Simulation summary

When cubic AcInPt₄ (F4̄3m) is calculated with r2SCAN, the E_form is -0.84 eV/atom.

When hexagonal PrPtSb (P6₃mc) is calculated with r2SCAN, the E_form is -1.26 eV/atom.